Calculations on Tc on Ga's site in β-Ga2O3 (space group C2/m) (charge +3, spin 1/2, on the Ga site with 4 O at a mean 1.84 Å, about Cs symmetry, nucleus: O with 1 Tc at 1.75 Å and 1 Ga at 2.18 Å, 1.75 Å from the atom with the most spin) with hybrid DFT (HSE06) yield a PAW-sphere p spin population of the atom of 0.031 electrons.

With hybrid DFT (HSE06), we obtain for a carbon–tungsten defect pair (C_O–W_Hf) in monoclinic hafnium(IV) oxide (charge +1, spin 1/2, on the O site with 4 Hf at a mean 2.20 Å, about C1 symmetry, nucleus: O with 3 Hf at 2.15 to 2.29 Å and 1 W at 2.25 Å, 2.56 Å from the atom with the most spin) (remark: this charge is never the stable one) a PAW-sphere p spin population of the atom of 0.025 electrons.